We ran PBE on tetragonal yttrium dialuminide (I41/amd) and found that its lattice constant a is 5.568 Å, its lattice constant c is 7.871 Å, its density is 3.888 g/cm³, its mean distance to the nearest neighbour is 2.944 Å and its mean distance from Y to its 16 nearest neighbours is 3.300 Å. In experiments on YAl2 (Fd-3m), the density is 3.933 g/cm³ (X-ray density).
We ran PBEsol on the (001) B1 cadmium oxide surface (11.7 Å thin film) and found that its density of states within about 0.2 eV of the Fermi level is 0.059 states/eV per atom.
When neutral Al on the Co site (site 2 of 3) in tetragonal RuCo5Al6 (P4/mmm) (vs. pure elements, 24 atoms/cell) is calculated with PBEsol (remark: doubtful: it includes the strain energy of another functional's geometry), the formation energy is 1.20 eV.
We ran PBEsol on a neutral Ru vacancy (site 1 of 2) in WMoRu6 (P-6m2) (24-atom cell) and found that its density of states within about 0.4 eV of the Fermi level is 0.992 states/eV per atom.
When a neutral Se vacancy (next to 3 V) in VTaSe4 (P-6m2) (24-atom cell, from the pure elements) is calculated with PBE+D3(BJ), the formation energy is 2.09 eV.
When the (110) tetragonal V2ZnAl surface (P4/mmm) (9.1 Å thin film) is calculated with CHGNet 0.3.0 (machine-learned potential), the surface energy is 1.20 J/m².
We ran PBE on the (110) surface of MnIrB4 (Pmm2) (9.7 Å film) (remark: doubtful) and found that its density of states within about 0.2 eV of the Fermi level is 0.395 states/eV per atom.
We ran LDA on a (001)-oriented surface of galena (lead sulfide) (11.7 Å thin film) and found that its surface energy is 0.30 J/m².
When the (010) orthorhombic ordered Sc0.6Al0.4N surface (Immm) (6.6 Å thin film) is calculated with PBE, the ionization energy is 3.88 eV.
We ran r²SCAN on the (001) silicon surface (8.2 Å slab, dangling bonds saturated with H) and found that its distance between the film's outermost nuclei other than H is 6.743 Å and its shortest distance between two atoms other than H is 2.341 Å.
We ran PBE0@PBE on a sheet of HfS3 (P21/m) (2 layers) and found that its calculated band gap is 2.73 eV. Experiment gives bulk HfS3 (ZrSe3 type, P21/m) an optical gap of 1.95 eV (diffuse reflectance spectroscopy).
When 3R-molybdenum disulfide is calculated with GLLB-SC, the calculated band gap is 1.34 eV.
When a 2D form of trigonal vanadium disulfide (P-3m1) (3L) is calculated with LDA, the density of states within about 0.2 eV of the Fermi level is 0.678 states/eV per atom.
When InGaS3 (R32) is calculated with PBE, the lattice constant a is 6.451 Å, the lattice constant c is 17.30 Å, the density is 4.486 g/cm³, the mean distance to the nearest neighbour is 2.508 Å and the shortest distance between two atoms is 2.455 Å.
We ran SevenNet-l3i5 (machine-learned potential) on SrBiO2Cl (Cmcm) and found that its volume is 21.0 Å³ per atom.
When Fe2PBr (P4mm) is calculated with rev-vdW-DF2, the lattice constant a is 3.489 Å, the lattice constant c is 5.805 Å, the density is 5.230 g/cm³, the mean distance to the nearest neighbour is 2.342 Å and the mean spacing of the layers is 5.805 Å.
We ran PW91 on the (010) orthorhombic Li2PdO2 surface (Immm) (7.6 Å thin film) (remark: doubtful: it includes the strain energy of another functional's geometry) and found that its surface energy is 0.61 J/m².
When an In dopant on a Zn site in rhombohedral Mg2Cu3Zn (R-3m) (1 in every 4 substituted) is calculated with rev-vdW-DF2 (remark: doubtful), the density of states within about 0.4 eV of the Fermi level is 0.374 states/eV per atom.
We ran SevenNet-l3i5 (machine-learned potential) on orthorhombic Ba2AlAs (Amm2) and found that its bulk modulus is 23 GPa.
When 1T-platinum diselenide (biaxially strained by -2% in the (0001) plane) is calculated with PBE+D3(BJ), the density of states within about 0.4 eV of the Fermi level is 0.260 states/eV per atom.
When the (10-10) rhombohedral AlCu surface (R-3m) (6.3 Å thin film) is calculated with PBE+rVV10L (remark: doubtful: it includes the strain energy of another functional's geometry), the surface energy is 1.20 J/m².
We ran PET-OMAD-S (machine-learned potential) on the (10-10) rhombohedral PdAu surface (R-3m) (4.9 Å thin film) and found that its surface energy is 1.47 J/m².
We ran LDA on a 2D form of trigonal WSSe (P-3m1) (2L) and found that its ionization energy is 4.71 eV.
We ran PBEsol on the (0001) surface of TiOF (R-3m) (17.3 Å film) and found that its surface energy is 0.24 J/m².